Simulation summary

Task: estimate the PBEsol ΔSCF on r2SCAN+rVV10 geometries result for a B atom (bonded to 3 Cl, and to F of the surface) of intact adsorbed BCl3 on AlN (0001) face with adsorbed fluorine (F/top-layer Al atomic ratio = 0.75) (surface coverage 1.00 nm⁻²) (remark: its lab check passed, but had no case like this; the slab has an unscreened polarization field; the slab's own field lowers the top's lines by roughly 0.55 eV against the substrate's; a bond of the surface opens).
Answer: B 1s binding energy (referenced to the vacuum level of the adsorbate-free surface, calibrated to one measured line) 200.40 eV